Simulation summary

formula; system; method; remark; result
reaction SiH2Cl2* → SiHCl2* + H* on Ru/Si-terminated CsCl-type RuSi(110) precovered with 7.2 Cl per nm²; A = 0.97 nm²; harmonic transition-state theory on r²SCAN+rVV10//rev-vdW-DF2; "the same calculation in rev-vdW-DF2 missed its lab check on clean surfaces' barriers; the layer rearranges into a higher form than its reference, and a lower one may exist; an adsorbed state may be short-lived; the surface itself rearranges"; lg(k_rev/s⁻¹) at 300 °C, site-normalised, unit coverages 9.4
reaction HCOOH* → HCO* + OH* on Ir(111) precovered with 1.9 hfac per nm²; 1.61 nm² cell, hfac: hexafluoroacetylacetonate; harmonic transition-state theory on rev-vdW-DF2; "this method missed its lab check on clean surfaces' barriers; the layer rearranges into a higher form than its reference, and a lower one may exist"; lg(k_rev/s⁻¹) at 300 °C, site-normalised, unit coverages 9.2
the reaction Pt(CH3)3(Cp)* → Pt(CH2)(CH3)2(Cp)* + H* on Pt(111); -; harmonic transition-state theory on rev-vdW-DF2; "this method missed its lab check on barriers; an adsorbate's ring lies on the surface, and has nearly left its metal"; lg(k_rev/s⁻¹) at 300 °C, site-normalised, unit coverages -7.5
HCOOH(ads) → HCOO(ads) + H(ads) on Ru(10-15) at a CO precoverage of 8.9 nm⁻²; A = 1.35 nm²; harmonic transition-state theory on optB88-vdW//rev-vdW-DF2; "the same calculation in rev-vdW-DF2 missed its lab check on clean surfaces' barriers; the search may have missed a lower arrangement of the layer"; lg(k_rev/s⁻¹) at 300 °C, site-normalised, unit coverages 4.4
the reaction cyclo[CH(CH2CH3)CH2CH2CH2CH2]* → cyclo[C(CH2CH3)CH2CH2CH2CH2]* + H* on Al/Ru-terminated RuAl(110); -; harmonic transition-state theory on RPBE//rev-vdW-DF2; -; "lg(k_rev/s⁻¹) at 300 °C, site-normalised, unit coverages 6.3; log10 of the reaction probability per gas-surface collision at 300 °C -16.8"
SiH3CH3* → SiH2CH3* + H* on W-precovered, Si-terminated tetragonal WSi2(112) (18.5 W/nm²); A = 1.24 nm²; harmonic transition-state theory on RPBE//rev-vdW-DF2; "an adsorbed state may be short-lived; the barrier may be far too high, as the path may not begin at the reactant's lowest pose; the layer is metastable; the barrier may be far too high, as the top wasn't joined to the reactant; no saddle, as the path falls straight to the products"; lg(k_rev/s⁻¹) at 300 °C, site-normalised, unit coverages -1.8
reaction Rh(EtCp)(chd)* + H* → Rh(chd)* + EtCpH* on Rh(211); EtCpH: 1-ethylcyclopentadiene, chd: 1,3-cyclohexadiene; harmonic transition-state theory on optB88-vdW//rev-vdW-DF2; "the same calculation in rev-vdW-DF2 missed its lab check on barriers; the path may rise further; only an estimate, as no saddle converged"; lg(k_rev/s⁻¹) at 300 °C, site-normalised, unit coverages -22.0
Co(CH2CHCH2)(CO)3* + H* → Co(CO)3* + CH3CHCH2* step on the (110) surface of CoSi2 with mixed Co/Si termination; -; harmonic transition-state theory on RPBE//rev-vdW-DF2; "the path may rise further; only an estimate, as no saddle converged"; lg(k_rev/s⁻¹) at 300 °C, site-normalised, unit coverages -13.3